Computed values

According to r2SCAN, B on a lattice site neighboring N on a lattice site (BSi–NSi) in Si-I (charge -1, C3v symmetry, atom: the defect's N, with 3 Si as neighbours) has an Einstein wavenumber ν̃_E in the stiffest direction with the remaining atoms held fixed of 610 cm-1, an Einstein-oscillator wavenumber ν̃_E for one atom vibrating along its second-stiffest axis in an otherwise rigid lattice of 606 cm-1 and an Einstein wavenumber along the softest principal axis (all other atoms fixed) of 327 cm-1.

According to r2SCAN+rVV10//rev-vdW-DF2, the reaction MoO(PhMe)* → Mo(PhMe)* + O* on Mo(110) (remark: this method puts whole depositions too far uphill) has a ΔEr (each adsorbed species calculated separately) of -0.12 eV.

According to r2SCAN-D4//ωB97X-D3(BJ), the gas-phase dissociative ionization e⁻ + HfCpMe2 → HfMe2 + Cp⁺ + 2 e⁻ (remark: not checked against measurements; the spin-orbit correction may lower a closed shell slightly too much) has a 0 K thermochemical threshold energy of 12.61 eV.

According to r2SCAN-D4/SMD//B3LYP-D4, the aqueous cleavage of the Si-Si bond of Si(OSiH3)(SiH3)2-SiH3 (a cluster model of silicon under its native oxide) by F⁻ (3 further explicit waters, etchant at 1 mol/L, associative path) (remark: this method missed its lab check; no saddle was found, so a constrained structure stands in for it) has a free energy of the second transition state (Si–Si bond breaking) with respect to the isolated reactants at 25 °C of 74.0 kJ mol⁻¹.